barium zinc titanium selenide BaZnTiSe<sub>4</sub> (No. 125); r2SCAN meta-GGA; static dielectric constant ε<sub>0</sub>: 8.4
rhombohedral LaAlO3 (R-3c), +2.25% shear strain between [1-100] and [11-20]; r2SCAN meta-GGA; static dielectric constant ε<sub>0</sub>: 26.4 [experiment: unstrained LaAlO3 (R-3c): static permittivity 24 (single crystal, 300 K, at 10 GHz)]
lithium cadmium phosphide LiCdP (No. 166); DFT (PBEsol) (remark: doubtful); static dielectric constant ε<sub>0</sub>: 17.7
lithium silver hafnium selenide LiAg<sub>3</sub>HfSe<sub>4</sub> (No. 215); DFT (PBEsol); static dielectric constant ε<sub>0</sub>: 9.4
K3RbBeAs2 (R3m), on the lattice of K3RbBeP2; r2SCAN+D3(BJ); static dielectric constant ε<sub>0</sub>: 7.0
SrCaSF<sub>2</sub> (No. 123), superlattice with a 2 + 2 repeat; r2SCAN+D4; static dielectric constant ε<sub>0</sub>: 17.1
SrTiSi<sub>2</sub>O<sub>7</sub> (No. 63), +1.5% uniaxial strain parallel to [001]; DFT (PBEsol); static dielectric constant ε<sub>0</sub>: 11.1
Sr<sub>2</sub>SnO<sub>2</sub>SeS (No. 8), (100) biaxial strain, ε = -0.5%; r2SCAN meta-GGA; static dielectric constant ε<sub>0</sub>: 16.7
Cs2La2SSe3 (P3m1), +1.5% biaxial strain in the (0001) plane, other dimensions held; DFT (PBEsol); static dielectric constant ε<sub>0</sub>: 13.3
K<sub>2</sub>HfTeO<sub>6</sub> (No. 225), -2.4% uniaxial strain parallel to [001]; r2SCAN meta-GGA; static dielectric constant ε<sub>0</sub>: 15.8
AgGaSiSe<sub>4</sub> (No. 82); DFT (PBEsol); static dielectric constant ε<sub>0</sub>: 11.0
Zr<sub>4</sub>Rh<sub>4</sub>AsP<sub>3</sub> (No. 215); r2SCAN meta-GGA; static dielectric constant ε<sub>0</sub>: 20.9
Rb<sub>3</sub>ClBr<sub>2</sub> (No. 71); DFT (PBEsol); static dielectric constant ε<sub>0</sub>: 5.5
Ac<sub>2</sub>SeSBr<sub>2</sub> (No. 115), +1.5% (001) biaxial strain, out-of-plane dimension fixed; r2SCAN+D3(BJ); static dielectric constant ε<sub>0</sub>: 12.8
Li5NBr2 (Immm), at 4 GPa; r2SCAN meta-GGA; static dielectric constant ε<sub>0</sub>: 6.6
ordered Zn<sub>0.75</sub>Cd<sub>0.25</sub>P<sub>2</sub> (No. 1); DFT (PBEsol); static dielectric constant ε<sub>0</sub>: 11.2